Computed values

Li<sub>4</sub>GeS<sub>3</sub>O (Cmc2<sub>1</sub>) was studied in vdW-DF (remark: doubtful: the cell and its end members may not have kept one structure), where its formation energy referenced to the Cmcm phases of Li<sub>4</sub>GeO<sub>4</sub> and Li<sub>4</sub>GeS<sub>4</sub> equals 56.31 meV/atom.